First-principles data

[DFT-PBEsol] Ti₂Te₃ (space group R-3), neutral missing Ti atom (8-fold site), 30-atom supercell: D(E) averaged from about 0.4 eV below to about 0.4 eV above EF = 0.682 states/eV per atom